Computed values

With PBE0-D3(BJ), we obtain for the gas-phase reaction MoO2(Me-amd)2 → MoO2(Me-amd) + Me-amd (Me-amd: N,N'-dimethylacetamidinato) a min. d(Mo-N) to the dissociating ligand, reactant structure of 2.066 Å, a d_max(Mo-N) to the leaving ligand in the reactant of 2.310 Å, a total Wiberg-Mayer bond order to the leaving ligand of 0.89, a Σq_Bader over the atoms of the leaving ligand, reactant state of -0.46 e and a bond snapping energy (electronic, unrelaxed fragments) of 411 kJ mol⁻¹.

Calculations on the gas-phase reaction Mo(NtBu)2(Me-amd)2 → Mo(NtBu)2(Me-amd) + Me-amd (Me-amd: N,N'-dimethylacetamidinato) with PBE0-D3(BJ) yield a min. d(Mo-N) to the dissociating ligand, reactant structure of 2.089 Å, a d_max(Mo-N) to the leaving ligand in the reactant of 2.424 Å, a total Wiberg-Mayer bond order to the leaving ligand of 0.78, a Σq_Bader over the atoms of the leaving ligand, reactant state of -0.56 e and a bond snapping energy (electronic, unrelaxed fragments) of 378 kJ mol⁻¹.